reaction RuCp2* → Ru(Cp)* + (Cp)* on Ru(10-15) precovered with 11.8 H per nm², A = 1.69 nm² by RPBE//rev-vdW-DF2 (remark: an adsorbate's ring lies on the surface, and has nearly left its metal; the reactant is unbound in this method, so this means little) -> transition-state energy relative to the adsorbed reactant 0.06 eV
the reaction Cu(hfac)(cod)* → Cu(CF3C(O)CC(CF3)O)(cod)* + H* on Al-terminated θ-CuAl2(001) precovered with 1.6 hfac per nm², 1.83 nm² cell, cod: 1,5-cyclooctadiene, hfac: hexafluoroacetylacetonate by r2SCAN+rVV10//rev-vdW-DF2 (remark: the same calculation in rev-vdW-DF2 missed its lab check on clean surfaces' barriers; the surface itself rearranges; the layer rearranges into a higher form than its reference, and a lower one may exist; an adsorbed state may be short-lived; it may split as it lands) -> transition-state energy relative to the adsorbed reactant 2.22 eV
reaction MoH(Cp)* → MoH* + (Cp)* on Si-terminated Mo5Si3(110) by optB88-vdW//rev-vdW-DF2 (remark: the same calculation in rev-vdW-DF2 missed its lab check; the saddle has no imaginary mode on a rigid slab) -> transition-state energy relative to the adsorbed reactant 2.68 eV
elementary step CH3CH(CH3)OH* → CH3CH(CH3)O* + H* on CH2CHCH2-covered Ir(111) with 2.9 preadsorbed CH2CHCH2 per nm², A = 1.03 nm² by RPBE//rev-vdW-DF2 (remark: the layer rearranges into a higher form than its reference, and a lower one may exist; the reactant is unbound in this method, so this means little) -> transition-state energy relative to the adsorbed reactant 0.64 eV
Ta(CH3)3Cl2* → Ta(CH2)(CH3)2Cl2* + H* step on Si-terminated TaSi2(10-12) at a CH3 precoverage of 6.5 nm⁻², A = 1.53 nm² by r2SCAN+rVV10//rev-vdW-DF2 (remark: the same calculation in rev-vdW-DF2 missed its lab check on clean surfaces' barriers; the surface itself rearranges; the layer rearranges into a higher form than its reference, and a lower one may exist; a lower path, on which other bonds change too, may exist) -> transition-state energy relative to the adsorbed reactant 1.73 eV, transition-state energy relative to the gas-phase reactant 1.15 eV
dissociation of Al(CH3CH(CH2)CH3)Cl* into AlCl* and CH3CH(CH2)CH3* on Al/Ru-terminated RuAl(110) by rev-vdW-DF2 (remark: this method missed its lab check) -> transition-state energy relative to the adsorbed reactant 0.27 eV
elementary step cyclo[CH(O)CHCH2CH2CHCH]* → cyclo[CH(O)CHCHCH2CHCH]* + H* on the Rh(100) surface by r2SCAN+rVV10//rev-vdW-DF2 (remark: the same calculation in rev-vdW-DF2 missed its lab check) -> transition-state energy relative to the adsorbed reactant 0.18 eV
dissociation of adsorbed CH3OH into adsorbed CH3O and H on O-precovered Mo(110) (8.0 O atoms per nm²), A = 1.12 nm² by rev-vdW-DF2 (remark: this method missed its lab check on clean surfaces' barriers) -> transition-state energy relative to the adsorbed reactant 0.62 eV, reverse barrier height, E_b,rev, from products at infinite separation on the surface 1.88 eV, change in transition-state energy from the clean surface, with both energies relative to the gas 0.31 eV
reaction SiH2I2* → SiHI2* + H* on Si-terminated CoSi2(111) precovered with 2.7 Me-amd per nm², 1.49 nm² cell, Me-amd: N,N'-dimethylacetamidinate by RPBE//rev-vdW-DF2 (remark: the layer has a lower arrangement that the search missed; the barrier may be too low, as DFT didn't follow the whole path; the reactant is unbound in this method, so this means little) -> transition-state energy relative to the adsorbed reactant 1.13 eV
reaction CHC* → CH* + C* on Al-terminated D023-ZrAl3(110) by rev-vdW-DF2 (remark: this method missed its lab check; the saddle has no imaginary mode on a rigid slab) -> transition-state energy relative to the adsorbed reactant 1.23 eV
reaction Ni(iPr-amd)2* → Ni(iPr-amd)* + iPr-amd* on Al-terminated NiAl(100), iPr-amd: N,N'-diisopropylacetamidinate by RPBE//rev-vdW-DF2 (remark: an adsorbed state has a lower form, perhaps behind a barrier; the path may rise further; only an estimate, as no saddle converged; the reactant is unbound in this method, so this means little) -> transition-state energy relative to the adsorbed reactant 0.34 eV
the reaction CHOH* → COH* + H* on Al-terminated Ni2Al3(10-11) by optB88-vdW//rev-vdW-DF2 (remark: the same calculation in rev-vdW-DF2 missed its lab check) -> transition-state energy relative to the adsorbed reactant 1.54 eV
reaction Hf(CpH)Cl* → HfCl* + CpH* on Hf/N-terminated HfN(100) by RPBE//rev-vdW-DF2 (remark: DFT didn't follow the whole path) -> transition-state energy relative to the adsorbed reactant 1.88 eV
SiF3N(CH3)2(ads) → SiF2N(CH3)2(ads) + F(ads) on Ti5Si3(0001) with mixed Si/Ti termination by r2SCAN+rVV10//rev-vdW-DF2 (remark: the same calculation in rev-vdW-DF2 missed its lab check; run without spin, with rev-vdW-DF2's change with spin added; the program warned about an electronic state; the barrier may be too low, as DFT didn't follow the whole path) -> transition-state energy relative to the adsorbed reactant 0.18 eV, transition-state energy relative to the gas-phase reactant -2.10 eV
reaction OH* → H* + O* on Si-terminated Mo3Si(110) precovered with 17.7 O per nm², A = 1.35 nm² by r2SCAN+rVV10//rev-vdW-DF2 (remark: the same calculation in rev-vdW-DF2 missed its lab check on clean surfaces' barriers; the surface itself rearranges; the layer rearranges into a lower form than its reference; the layer has a lower arrangement that the search missed; the barrier may be too high, as the path starts above the reactants' lowest state; counts from the reactant's rearranged layer; the top may be too high, as its layer is in a higher form than the reactant's; may include a further rebuilding of the surface) -> transition-state energy relative to the adsorbed reactant 2.90 eV
the reaction SiClN(C(CH3)(NCH(CH3)2))(CH(CH3)2)* → iPr-amd* + SiCl* on Ni/Si-terminated NiSi(010) (axes b < a < c), iPr-amd: N,N'-diisopropylacetamidinate by rev-vdW-DF2 (remark: this method missed its lab check; the surface itself rearranges) -> transition-state energy relative to the adsorbed reactant 0.27 eV
the reaction CHNCH* → CHNC* + H* on Pt(111) by rev-vdW-DF2 (remark: this method missed its lab check) -> transition-state energy relative to the adsorbed reactant 0.91 eV
the reaction RhCl(CO)2* → Rh(CO)2* + Cl* on Si-terminated MnP-type RhSi(011) (axes b < a < c) precovered with 12.6 Si per nm², 1.58 nm² cell by rev-vdW-DF2 (remark: this method missed its lab check on clean surfaces' barriers; the surface itself rearranges; an adsorbed state may be short-lived; it may split as it lands; the saddle has no imaginary mode on a rigid slab; the search may have missed a lower arrangement of the layer; the saddle is mainly another motion than the bond's breaking) -> transition-state energy relative to the adsorbed reactant 0.17 eV
the reaction Al(CH3CH(CH2)CH3)2(Cp)* → Al(CH3CH(CH2)CH3)(Cp)* + CH3CH(CH2)CH3* on Al/Rh-terminated RhAl(110) by RPBE//rev-vdW-DF2 (remark: an adsorbate's ring lies on the surface, and has nearly left its metal) -> transition-state energy relative to the adsorbed reactant 0.34 eV
Al(CH3)3_ad → Al(CH3)2_ad + CH3_ad on Br-precovered Al3Ti(110) (Al-term., 8.6 Br_ad/nm²), A = 1.4 nm² by r2SCAN+rVV10//rev-vdW-DF2 (remark: the same calculation in rev-vdW-DF2 missed its lab check on clean surfaces' barriers; the surface itself rearranges; the layer rearranges into a lower form than its reference; an adsorbed state may be short-lived; it may split as it lands; the layer has a lower arrangement that the search missed; counts from the reactant's rearranged layer; the top may be too high, as its layer is in a higher form than the reactant's; may include a further rebuilding of the surface) -> transition-state energy relative to the adsorbed reactant 0.76 eV
the reaction AlH2(dmap)* → AlH(dmap)* + H* on Al/Cu-terminated η2-CuAl(001) (axes b < c < a), dmap: 1-dimethylamino-2-propoxide by RPBE//rev-vdW-DF2 -> transition-state energy relative to the adsorbed reactant 0.73 eV, transition-state energy relative to the gas-phase reactant -0.70 eV